Computed values

At the HSE06 level, BaMnO7P2 (01-1) (P-1) (outermost layer O, subsurface O and Ba, from the bulk band edges) shows a VBM depth below vacuum of 6.07 eV.
At the r²SCAN with HSE06 band edges level, a N-on-Ge antisite in Ca4GeN4 (P2_1/c) shows a transition level (-1/+1) above Ev of 1.65 eV, a transition level (-1/+1) below Ec of 0.81 eV, a double acceptor level (-2/-1) above Ev of 2.31 eV and a double acceptor level (-2/-1) below Ec of 0.14 eV.
At the r²SCAN level, the (100) surface of Sc3Ni2Si4 (Pnma) (ending in half a plane of Sc over Sc) shows a surface relaxation Δz of the outer Sc atoms (relative to the slab center, outward positive) of -0.07 Å.
According to HSE06, CsHMnO10P3 (100) (C2) (outermost layer a half layer of O, subsurface P, O, a half layer of O and O, from the bulk band edges) has an electron affinity (EA) of 6.64 eV.
At the r²SCAN+rVV10 with HSE06 band edges level, a N-site vacancy in lithium borohydride monoammoniate (Pnma) shows a transition level (-1/+1) above Ev of 4.39 eV and a transition level (-1/+1) below Ec of 2.99 eV.
According to HSE06, F on O's site in Sr4Cu2O7 (P21/c) (site 4e at 0.31 0.73 0.19) (remark: further charges may be stable) has a donor level (0/+1) above Ev of 0.86 eV and a donor level (0/+1) below Ec of 1.31 eV.
According to r²SCAN, gallium vanadate (010) (Cmcm) (outermost layer a half layer of Ga, subsurface 2 O, from the bulk band edges) has a VBM depth below vacuum of 8.79 eV.
According to r²SCAN, the (103) face of barium manganese phosphide BaMn2P2 (I4/mmm) (outermost layer Mn, subsurface P) has a surface energy per unit area of 0.73 J/m2.
At the HSE06 level, the (010) face of bismuth aluminum oxide BiAlO4 (Cmmm) (outermost layer O, subsurface BiAlO2, from the bulk band edges) shows a VBM depth below vacuum of 8.97 eV.
According to HSE06, a defect pair of a Si-on-Hf substitution and a Sc-on-Hf substitution in ordered Hf0.5Zr0.5O2 (Pc) (alloy in an ordered configuration) (remark: some electrons of Sc_Hf–Si_Hf(-2) may be the host's own; some electrons of Sc_Hf–Si_Hf(-3) may be the host's own) has a triple acceptor level (-3/-2) above Ev of 5.16 eV and a triple acceptor level (-3/-2) below Ec of 0.42 eV.
According to r²SCAN, AlB3O7Sr (110) (Cmme) (outermost layer a half layer of BO, subsurface O) has a surface energy per unit area of 1.37 J/m2.
At the r²SCAN with HSE06 band edges level, a Mg-on-Al substitution in Ag2AlBS4 (I-4) shows a number of unpaired spins in charge state 0 of 1 and a number of unpaired spins in charge state -1 of 0.00.
At the r²SCAN level, vacancy-assisted diffusion of substitutional Co on Ta sites in WC-type tantalum nitride shows an Em in the (0 0 1) plane of 2.80 eV, a maximum saddle-point energy of jumps in which the solute moves of 1.49 eV and an upper limit of the migration energy for three-dimensional diffusion of 4.28 eV.
According to r²SCAN on a learned potential's paths, Sc diffusing interstitially in ordered ScSb0.5As0.5 (P6_3/mmc) (path: the easiest that leads in all three directions) has a migration energy for three-dimensional diffusion of 2.64 eV.
At the r²SCAN+U level, lanthanum chromite (10-11) (R-3c) (outermost layer a half layer of LaO, subsurface O) shows an occupied surface-state level above the bulk VBM of 0.46 eV, an energy of the lowest unoccupied surface state below the CBM of 0.84 eV and a scalar surface stress ½ Tr f (positive if tensile) of 0.1 N/m.
According to r²SCAN+rVV10 with HSE06 band edges, F on Te's site in Ca5MgTe6 (C2/m) (site 4i at 0.26 0 0.74) has a donor level (0/+1) above Ev of 2.10 eV, a donor level (0/+1) below Ec of 0.28 eV, an acceptor level (-1/0) above Ev of 2.17 eV and an acceptor level (-1/0) below Ec of 0.21 eV.